{"compound": "(111)-oriented Ca3ZnC surface", "space_group": "Pm-3m, no. 221", "method": "DFT-r2SCAN", "surface energy [J/m2]": 0.44}
{"compound": "(321)-oriented Ag3Pb2Ge3P6 surface", "space_group": "I-43m, no. 217", "method": "DFT-r2SCAN", "remark": "perhaps lowered by a distortion", "surface energy [J/m2]": 0.82}
{"compound": "(111)-oriented LaNi2Ir3 surface", "space_group": "Amm2, no. 38", "system": "non-spin-polarized", "method": "DFT-r2SCAN", "surface energy [J/m2]": 1.99}
{"compound": "(100)-oriented Ca2LaRh2O7 surface", "space_group": "Cmc21, no. 36", "method": "r2SCAN+rVV10", "surface energy [J/m2]": 1.07}
{"compound": "(02-1)-oriented Cs12Ag5BiCuV5Te24 surface", "space_group": "P1, no. 1", "method": "r2SCAN+rVV10", "surface energy [J/m2]": 0.23}
{"compound": "(110)-oriented ScNi4Si surface", "space_group": "Cccm, no. 66", "system": "non-spin-polarized", "method": "DFT-r2SCAN", "surface energy [J/m2]": 2.04}
{"compound": "(102)-oriented SrNi2Ge2 surface", "space_group": "I4/mmm, no. 139", "system": "non-spin-polarized", "method": "DFT-PBEsol", "surface energy [J/m2]": 1.11}
{"compound": "(001)-oriented Be2AsN3 surface", "space_group": "Cmc21, no. 36", "method": "DFT-r2SCAN", "remark": "may be polar", "surface energy [J/m2]": 2.13}
{"compound": "(11-1)-oriented M'-type yttrium orthotantalate surface", "method": "DFT-r2SCAN", "surface energy [J/m2]": 0.97}
{"compound": "(010)-oriented Zn3GeTe5 surface", "space_group": "P1, no. 1", "method": "r2SCAN+rVV10", "surface energy [J/m2]": 0.47}
{"compound": "PbMg15Sb8N24", "space_group": "P1", "system": "(10-1) surface", "method": "DFT-r2SCAN", "remark": "may be polar", "surface energy [J/m2]": 1.03}
{"compound": "(023)-oriented AgTaS3 surface", "space_group": "Cmcm, no. 63", "method": "r2SCAN+rVV10", "surface energy [J/m2]": 0.54}
{"compound": "(110)-oriented Ta4FeSiB2 surface", "space_group": "I4/mcm, no. 140", "method": "DFT-r2SCAN", "surface energy [J/m2]": 3.23}
{"compound": "YAlO3", "space_group": "Pnma", "system": "(012) surface", "method": "DFT-r2SCAN", "surface energy [J/m2]": 1.82}
{"compound": "(20-23)-oriented chromium germanium carbide MAX phase surface", "method": "DFT-r2SCAN", "surface energy [J/m2]": 1.71}
{"compound": "Ca4Al6O12(O2)", "space_group": "Fmm2", "system": "(210) surface", "method": "DFT-r2SCAN", "surface energy [J/m2]": 1.62}